Simulation summary

Formula & Symmetry & Case & Functional & Remark & Result \\
\hline
Zr₄PdAu(110) surface & P4/mmm, #123 & film thickness 9.3 Å & vdW-DF3-opt2 & - & density of states N(E) averaged over approximately E_F ± 0.2 eV 1.261 states/eV per atom \\
Fe₄CoSi & - & film with its surfaces parallel to the (101) planes, around 11 Å in thickness, indices relative to the ordered structure's axes & DFT-r2SCAN & - & density of states N(E) averaged over approximately E_F ± 0.2 eV 0.497 states/eV per atom; spin polarization near E_F -35.42 %; maximum site-projected spin moment 3.128 Bohr magnetons \\
BiTeS₂O(101) surface & P4/nmm, #129 & film thickness 11.3 Å & DFT-r2SCAN & doubtful & density of states N(E) averaged over approximately E_F ± 0.2 eV 0.215 states/eV per atom \\
MnSi₂ & - & film with its surfaces parallel to the (001) planes, approximately 15 Å thick & DFT-r2SCAN & - & density of states N(E) averaged over approximately E_F ± 0.2 eV 0.347 states/eV per atom; spin polarization near E_F -32.29 %; maximum site-projected spin moment 2.409 Bohr magnetons \\
NiAu4Cu5 & P4/mmm & - & DFT-r2SCAN & - & density of states N(E) averaged over approximately E_F ± 0.2 eV 0.348 states/eV per atom \\
RuRh₂Pt(100) surface & I-4m2, #119 & film thickness 9.5 Å & r2SCAN+SOC & doubtful & density of states N(E) averaged over approximately E_F ± 0.2 eV 1.413 states/eV per atom \\
Ag3Al & P-6m2 & (11-20) surface, 8.7 Å film & r2SCAN+SOC & - & density of states N(E) averaged over approximately E_F ± 0.2 eV 0.302 states/eV per atom \\
RuCoNi2 & R-3m & (11-20) surface, 5.1 Å film & DFT-PBEsol & - & density of states N(E) averaged over approximately E_F ± 0.2 eV 1.605 states/eV per atom; spin polarization near E_F -37.79 %; maximum site-projected spin moment 1.935 Bohr magnetons \\